[LAK on r2SCAN geometries] a-InGaZnO₄, O atom (neighbours In at 2.16 Å (which has 6 O), In at 2.19 Å (6 O), In at 2.20 Å (4 O), In at 2.24 Å (6 O); 3.47 Å from the defect) at interstitial H (charge -1; as H on metal; nearest metals Zn at 1.8 Å, In at 1.8 Å, In at 2.6 Å, In at 3.2 Å and Ga at 3.3 Å) (remark: such values missed their lab check; a learned potential made the glass; usually not the lowest form at this charge; includes a lasting rearrangement of the glass): ¹⁷O quadrupole coupling constant (C_Q) = -0.98 MHz, EFG asymmetry parameter η = 0.39
[r2SCAN meta-GGA] amorphous In-Ga-Zn oxide (In:Ga:Zn = 4:2:3), O atom (of a hydroxyl; neighbours In at 2.14 Å (which has 6 O), In at 2.20 Å (6 O); H at 0.983 Å; 0.98 Å from the defect) at interstitial H (charge -1; as a hydroxyl; nearest metals Zn at 2.5 Å, In at 2.5 Å, In at 2.5 Å, In at 2.7 Å and Zn at 2.9 Å) (remark: such values missed their lab check; a learned potential made the glass; it may ionize in a larger cell; metals trap two of the electrons, and in HSE06 such forms are almost never as stable as charge +1; the sign means little, as η is near 1): ¹⁷O quadrupole coupling constant (C_Q) = 6.20 MHz, EFG asymmetry parameter η = 0.78
[HSE06 on r2SCAN geometries] a-In–Ga–Zn–O with cation ratio In:Ga:Zn = 2:2:1, O atom (bonded to 2 In and 1 Ga; 3.93 Å from the defect) at interstitial H (charge -1; as a hydroxyl; nearest metals Ga at 2.3 Å, In at 2.5 Å, In at 2.7 Å, In at 2.9 Å and Zn at 3.2 Å) (remark: such values missed their lab check; a learned potential made the glass; metals trap two of the electrons, and in HSE06 such forms are almost never as stable as charge +1): ¹⁷O quadrupole coupling constant (C_Q) = 4.77 MHz
[r2SCAN meta-GGA] a-In–Ga–Zn–O with cation ratio In:Ga:Zn = 3:2:1, O atom (bonded to 2 In and 1 Ga; 3.00 Å from the defect) at an O vacancy holding one H (charge -1; as H on metal; the missing O was bonded to 2 In, 1 Ga and 1 Zn; nearest metals Ga at 2.1 Å, In at 2.1 Å, Zn at 2.4 Å, In at 2.5 Å and In at 3.6 Å) (remark: such values missed their lab check; a learned potential made the glass; metals trap two of the electrons, and in HSE06 such forms are almost never as stable as charge +1; includes a lasting rearrangement of the glass): ¹⁷O quadrupole coupling constant (C_Q) = 5.02 MHz, EFG asymmetry parameter η = 0.28
[HSE06 on r2SCAN geometries] a-In–Ga–Zn–O with cation ratio In:Ga:Zn = 2:1:1, O atom (bonded to 3 In and 1 Zn at 2.06 to 2.29 Å), pristine, quenched model 5 (remark: such values missed their lab check; a learned potential made the glass; the sign means little, as η is near 1): ¹⁷O quadrupole coupling constant (C_Q) = 3.17 MHz
[HSE06 on r2SCAN geometries] a-In–Ga–Zn–O with cation ratio In:Ga:Zn = 4:1:1, O atom (bonded to 3 In and 1 Zn at 2.10 to 2.25 Å), pristine, quenched model 4 (remark: such values missed their lab check; a learned potential made the glass): ¹⁷O quadrupole coupling constant (C_Q) = 2.86 MHz
[LAK on r2SCAN geometries] a-In–Ga–Zn–O with cation ratio In:Ga:Zn = 1:1:2, O atom (bonded to 1 In, 1 Ga and 2 Zn; 3.04 Å from the defect) at an O vacancy (charge +2; the missing O was bonded to 1 In and 2 Ga; nearest metals In at 2.2 Å, Ga at 3.0 Å, Ga at 3.0 Å, Zn at 3.1 Å and Ga at 3.4 Å) (remark: such values missed their lab check; a learned potential made the glass): ¹⁷O quadrupole coupling constant (C_Q) = 3.37 MHz
[r2SCAN meta-GGA] amorphous In-Ga-Zn oxide (In:Ga:Zn = 5:1:3), O atom (bonded to 2 In and 2 Zn; 3.13 Å from the defect) at interstitial H (charge -1; as H on metal; nearest metals Zn at 1.7 Å, Zn at 1.8 Å, Zn at 1.9 Å, In at 3.3 Å and In at 3.3 Å) (remark: such values missed their lab check; a learned potential made the glass; usually not the lowest form at this charge): ¹⁷O quadrupole coupling constant (C_Q) = -2.12 MHz, EFG asymmetry parameter η = 0.69
[r2SCAN meta-GGA] a-In–Ga–Zn–O with cation ratio In:Ga:Zn = 1:3:6, O atom (neighbours Ga at 1.83 Å (which has 4 O), Zn at 2.05 Å (5 O), Zn at 2.06 Å (4 O), In at 2.20 Å (6 O); 3.7 Å from the defect) at an O vacancy holding one H (charge +1; as H on metal; the missing O was bonded to 2 In, 1 Ga and 1 Zn; nearest metals In at 1.8 Å, Zn at 2.2 Å, Ga at 2.2 Å, In at 2.5 Å and Zn at 3.4 Å) (remark: such values missed their lab check; a learned potential made the glass; includes a lasting rearrangement of the glass): ¹⁷O quadrupole coupling constant (C_Q) = -3.34 MHz, EFG asymmetry parameter η = 0.59
[LAK on r2SCAN geometries] a-In–Ga–Zn–O with cation ratio In:Ga:Zn = 10:1:1, O atom (bonded to 4 In; to 3 In without the defect; 3.68 Å from the defect) at interstitial H (charge +1; as a hydroxyl; nearest metals In at 2.7 Å, In at 2.7 Å, In at 2.8 Å, In at 2.8 Å and In at 2.9 Å) (remark: such values missed their lab check; a learned potential made the glass): ¹⁷O quadrupole coupling constant (C_Q) = -1.33 MHz
[r2SCAN meta-GGA] a-In–Ga–Zn–O with cation ratio In:Ga:Zn = 2:1:2, O atom (bonded to 3 In and 1 Zn; 2.69 Å from the defect) at an O vacancy holding one H (charge -1; as H on metal; the missing O was bonded to 1 In, 1 Ga and 1 Zn; nearest metals Ga at 1.9 Å, Zn at 1.9 Å, In at 2.2 Å, In at 3.5 Å and Ga at 3.5 Å) (remark: such values missed their lab check; a learned potential made the glass; it may ionize in a larger cell; metals trap two of the electrons, and in HSE06 such forms are almost never as stable as charge +1): ¹⁷O quadrupole coupling constant (C_Q) = 1.67 MHz, EFG asymmetry parameter η = 0.70
[r2SCAN meta-GGA] amorphous In-Zn-O with In:Zn = 1:2, O atom (bonded to 3 In and 1 Zn at 2.04 to 2.33 Å), pristine, quenched model 2 (remark: such values missed their lab check; a learned potential made the glass): ¹⁷O quadrupole coupling constant (C_Q) = -0.89 MHz, EFG asymmetry parameter η = 0.20